Computed values

Crystal & Symmetry & Case & Functional & Remark & Quadrupole interaction constant eQV_zz/h for zirconium-91 [MHz] \\
\hline
monoclinic ZrO2 & P2_1/c & complex formed by a Cl-for-O substitution and the O self-interstitial, charge -2, spin 1/2, on the O site with 3 Zr at a mean 2.09 Å, about C1 symmetry, nucleus: Zr with 6 O at 2.11 to 2.28 Å and 1 Cl at 2.48 Å, with the most spin & PBEsol on HSE06 geometries & not checked against measurements & -24.2 \\